DFT results

CaReF6 [R-3], biaxial ε∥ = -2%, (11-20) plane
functional: LDA
calculated electronic band gap: 1.11 eV

Al2BiSe [R-3m]
functional: PBEsol
calculated electronic band gap: 0.00 eV

LiFeF4 [Cmmm]
functional: HSE06
calculated electronic band gap: 4.58 eV

PtPd2Al [I4/mcm]
functional: rVV10+SOC
calculated electronic band gap: 0.00 eV

Gd3GaC [Pm-3m]
functional: optPBE-vdW
calculated electronic band gap: 0.00 eV

Sr4ZnIn [P4/mmm]
functional: r2SCAN+SOC
calculated electronic band gap: 0.00 eV

YAl2Ge2 [P-3m1]
functional: LDA
calculated electronic band gap: 0.00 eV

ordered Ca3Mg0.5Cd1.5In [I4mm], at the lattice parameters of Ca6MgCd3Al2
functional: HSE03
calculated electronic band gap: 0.00 eV

MgPb3Sn2Se6 [P3m1], shear strain of +3.6% between the [11-20] and [1-100] directions
functional: HSE06
remark: doubtful: the cell's symmetry or starting geometry may have kept it from a lower structure
calculated electronic band gap: 0.21 eV

CaAl2Te4 [I422], on the lattice of SrAl2Te4
functional: SCAN
calculated electronic band gap: 1.81 eV

NaInS2 [I-42d]
functional: evGW0@r2SCAN
calculated electronic band gap: 3.82 eV
experimental value: NaInS2 (R-3m): band gap 2.3 eV

ordered In0.75Al0.25As [P3m1], +1.5% biaxial strain in (0001), no Poisson relaxation
functional: DD-RSH-CAM
calculated electronic band gap: 0.69 eV

Rb2KInI4 [P2/m]
functional: HSE06
calculated electronic band gap: 3.70 eV

Ga3B4P7 [I-4m2]
functional: HISS
calculated electronic band gap: 1.47 eV

AgCuAl3 [I4mm]
functional: PBEsol
calculated electronic band gap: 0.00 eV

rhombohedral yttrium oxychloride
functional: rVV10
calculated electronic band gap: 4.16 eV